At the r²SCAN level, Mg2NiMn3O8 [P-1] shows a maximum atomic magnetic moment μ_max of 3.23 μB, a saturation magnetization of 0.08 T and a ferromagnetic stabilization energy relative to the lowest competing magnetic order of -54 meV per magnetic atom.

According to r2SCAN+rVV10, the cadmium manganese telluride Cd3Mn2Te5 [I-4m2] has a maximum atomic magnetic moment μ_max of 4.34 μB, a saturation magnetization of 0.00 T and a ferromagnetic stabilization energy relative to the lowest competing magnetic order of -58 meV per magnetic atom.